OH-terminated α-cristobalite SiO2(101) bearing 4.9 single Si–OH groups per square nanometer, C atom (in C4H11O2Si; bonded to 2 H, C and Si) of the adsorbed product of the step O-Si(nPr)(OMe)2* + H2O → O-Si(nPr)(OH)(OMe)* + MeOH (earlier: Si(nPr)(OMe)3 binds at O-H and loses OMe as MeOH), coverage 0.61 per nm² by PBEsol ΔSCF on r2SCAN+rVV10 geometries (remark: not checked against measurements; the product may have lower forms) → core-level C 1s binding-energy shift (relative to C bonded to 2 H, C and Si in gaseous Si(nPr)(OMe)3) 0.18 eV
hydroxylated α-Al2O3(0001) surface with 15.3 bridging OH groups per nm², C atom (in C10H14IrO4; bonded to O and 2 C; C-O 1.28 Å, C-C 1.40 to 1.50 Å; one of 2 alike) of the adsorbed product of the step O-H* + Ir(acac)3 → O-Ir(acac)2* + Hacac, coverage 0.73 per nm² by r2SCAN ΔSCF on r2SCAN+rVV10 geometries (remark: not checked against measurements; the product may have lower forms; less sure, as electrons probably drifted into a level that the hole pulls down) → core-level C 1s binding-energy shift (relative to C bonded to O and 2 C in gaseous Ir(acac)3) -0.70 eV, final-state (screening) part of the C 1s shift (relative to C bonded to O and 2 C in gaseous Ir(acac)3) -0.74 eV
bare TiSi2 (001) substrate (C54 phase), C atom (in C2H5; bonded to 3 H and C, and to Ti of the surface) of reacted GaEt3 (split into C4H10Ga (on Si and Ti) and C2H5 (on Si and Ti)), coverage 0.64 per nm² by r2SCAN ΔSCF on r2SCAN+rVV10 geometries (remark: not checked against measurements; the thin slab distorts; the surface is metastable, as it has a lower form; other products may be lower) → core-level C 1s binding-energy shift (relative to C bonded to 3 H and C in gaseous GaEt3, after adding the adsorbate-free surface's work function) -1.24 eV, initial-state part of the C 1s shift (relative to C bonded to 3 H and C in gaseous GaEt3, after adding the adsorbate-free surface's work function) 1.17 eV, final-state (screening) part of the C 1s shift (relative to C bonded to 3 H and C in gaseous GaEt3, after adding the adsorbate-free surface's work function) -2.41 eV
SiO2 on the polar faces of 4H-SiC (model 3), C atom (bonded to 3 Si at 1.80 Å; 0.0 Å from the defect's centre; 0.7 Å into the 4H-SiC from the interface at the C face (000-1) of 4H-SiC) at a C dangling bond (backed by three Si) (charge -1; 0.7 Å into the 4H-SiC from the interface at the C face (000-1) of 4H-SiC) in a stack by HSE06 ΔSCF (remark: atoms' shifts narrowly missed their lab check; one small model of the interface) → core-level C 1s binding-energy shift (relative to the mean line inside the 4H-SiC without the defect) -2.05 eV
pristine RuAl(110), C atom (bonded to 3 H and N; one of 4 alike) of intact adsorbed SiMe2(NMe2)2, coverage 1.00 per nm² by r2SCAN ΔSCF on r2SCAN+rVV10 geometries (remark: not checked against measurements; the hole is probably overscreened in this small cell) → core-level C 1s binding-energy shift (relative to C bonded to 3 H and N in gaseous SiMe2(NMe2)2, after adding the adsorbate-free surface's work function) -0.42 eV, final-state (screening) part of the C 1s shift (relative to C bonded to 3 H and N in gaseous SiMe2(NMe2)2, after adding the adsorbate-free surface's work function) -2.15 eV
O-covered Ir(111) (0.25 ML, fcc sites, 2×2), C atom (in CH3; bonded to 3 H, and to Ir of the surface) of reacted ZnMe2 (split into CH3Zn (on Ir) and CH3 (on Ir)), coverage 0.98 per nm² by PBEsol ΔSCF on r2SCAN+rVV10 geometries (remark: not checked against measurements; other products may be lower) → core-level C 1s binding-energy shift (relative to C bonded to 3 H and Zn in gaseous ZnMe2, after adding the adsorbate-free surface's work function) -1.35 eV
adsorbate-free Rh(111), C atom (in C8H10O2Ru; bonded to 3 C and Ru; one of 2 alike) of the adsorbed product of the step Ru(dmbd)(CO)3 → Ru(dmbd)(CO)2* + CO* (dmbd = 2,3-dimethylbutadiene), coverage 1.01 per nm² by r2SCAN ΔSCF on r2SCAN+rVV10 geometries (remark: not checked against measurements; the product may have lower forms; a charge-transfer final state, so the main line may lie higher) → core-level C 1s binding-energy shift (relative to C bonded to 3 C and Ru in gaseous Ru(dmbd)(CO)3, after adding the adsorbate-free surface's work function) -1.45 eV, final-state (screening) part of the C 1s shift (relative to C bonded to 3 C and Ru in gaseous Ru(dmbd)(CO)3, after adding the adsorbate-free surface's work function) -1.94 eV
a-InGaZnO4 (6.9 OH/nm²), C atom (in C4H10Al; bonded to 3 H and C; C-C 1.53 Å) of reacted AlEt3 (split into C4H10Al (on O) and C2H5 (on Ga)), coverage 0.86 per nm² by r2SCAN ΔSCF on r2SCAN+rVV10 geometries (remark: not checked against measurements; one small patch, and a learned potential made the glass; the surface is metastable, as it has a lower form; other products may be lower) → core-level C 1s binding-energy shift (relative to C bonded to 3 H and C in gaseous AlEt3) -0.99 eV, initial-state part of the C 1s shift (relative to C bonded to 3 H and C in gaseous AlEt3) -0.05 eV, final-state (screening) part of the C 1s shift (relative to C bonded to 3 H and C in gaseous AlEt3) -0.94 eV
Ru(0001)-(1×1)-H with H in all fcc hollows, C atom (in C3H2CoNO4; bonded to O and Co; one of 3 alike) of reacted Co(CO)3(NO) (turned into C3HCoNO4 (with H from the slab, on H and Ru)), coverage 0.99 per nm² by r2SCAN ΔSCF on r2SCAN+rVV10 geometries (remark: not checked against measurements; other products may be lower) → core-level C 1s binding-energy shift (relative to C bonded to O and Co in gaseous Co(CO)3(NO), after adding the adsorbate-free surface's work function) -2.40 eV, initial-state part of the C 1s shift (relative to C bonded to O and Co in gaseous Co(CO)3(NO), after adding the adsorbate-free surface's work function) 0.34 eV, final-state (screening) part of the C 1s shift (relative to C bonded to O and Co in gaseous Co(CO)3(NO), after adding the adsorbate-free surface's work function) -2.74 eV
a-HfO2 (6.7 OH/nm²), C atom (bonded to 3 H and O; one of 4 alike) of intact adsorbed Hf(OMe)4, coverage 0.84 per nm² by PBEsol ΔSCF on r2SCAN+rVV10 geometries (remark: not checked against measurements; one small patch, and a learned potential made the glass) → core-level C 1s binding-energy shift (relative to C bonded to 3 H and O in gaseous Hf(OMe)4) -1.37 eV
pristine InP(110), C atom (bonded to 3 H and C) of intact adsorbed EtOH, coverage 0.68 per nm² by r2SCAN ΔSCF on r2SCAN+rVV10 geometries (remark: not checked against measurements) → core-level C 1s binding-energy shift (relative to C bonded to 3 H and C in gaseous EtOH) -0.48 eV, initial-state part of the C 1s shift (relative to C bonded to 3 H and C in gaseous EtOH) 0.95 eV, final-state (screening) part of the C 1s shift (relative to C bonded to 3 H and C in gaseous EtOH) -1.43 eV
bare Mo(110), C atom (bonded to H and 2 C, and to Mo of the surface) of intact adsorbed CoCp2, coverage 0.89 per nm² by RPBE ΔSCF on r2SCAN+rVV10 geometries (remark: not checked against measurements; partly dissociated, with a bond stretched by over 18%) → core-level C 1s binding-energy shift (relative to C bonded to 4 H in gaseous CH4, after adding the adsorbate-free surface's work function) -2.63 eV
Si(100)-(2×1) with two H atoms per dimer, one at each end, C atom (in C6H10; bonded to 2 C, and to Si of the surface; one of 2 alike) of reacted 3-hexyne (inserted into a surface Si-Si bond), coverage 0.85 per nm² by PBEsol ΔSCF on r2SCAN+rVV10 geometries (remark: not checked against measurements; other products may be lower) → core-level C 1s binding-energy shift (relative to C bonded to 2 C in gaseous hexyne) -1.37 eV
pristine TiN(100), C atom (bonded to O and Co, and to Ti of the surface) of intact adsorbed CoCp(CO)2, coverage 0.86 per nm² by PBEsol ΔSCF on r2SCAN+rVV10 geometries (remark: not checked against measurements; partly dissociated, with a bond stretched by over 18%) → core-level C 1s binding-energy shift (relative to C bonded to O and Co in gaseous CoCp(CO)2, after adding the adsorbate-free surface's work function) -3.95 eV
hydroxylated monoclinic ZrO2 (-111) facet with 4.5 μ-OH groups per nm², C atom (in C6H18N3O3Zr; bonded to 2 H, N and O) of the adsorbed product of the step O-Zr(NMe2)3* + O3 → O-Zr(NMe2)2(NMeCH2-OOOH)* (earlier: Zr(NMe2)4 binds at O-H and loses NMe2 as HNMe2), coverage 0.75 per nm² by r2SCAN ΔSCF on r2SCAN+rVV10 geometries (remark: not checked against measurements; the product may have lower forms) → core-level C 1s binding-energy shift (relative to C bonded to 3 H and N in gaseous Zr(NMe2)4) 0.80 eV, initial-state part of the C 1s shift (relative to C bonded to 3 H and N in gaseous Zr(NMe2)4) 2.05 eV, final-state (screening) part of the C 1s shift (relative to C bonded to 3 H and N in gaseous Zr(NMe2)4) -1.25 eV
adsorbate-free W(110), C atom (bonded to 3 H and N; one of 2 alike) of intact adsorbed SiMe3(NMe2), coverage 0.88 per nm² by r2SCAN ΔSCF on r2SCAN+rVV10 geometries (remark: not checked against measurements) → core-level C 1s binding-energy shift (relative to C bonded to 3 H and N in gaseous SiMe3(NMe2), after adding the adsorbate-free surface's work function) -0.50 eV, initial-state part of the C 1s shift (relative to C bonded to 3 H and N in gaseous SiMe3(NMe2), after adding the adsorbate-free surface's work function) 2.14 eV, final-state (screening) part of the C 1s shift (relative to C bonded to 3 H and N in gaseous SiMe3(NMe2), after adding the adsorbate-free surface's work function) -2.64 eV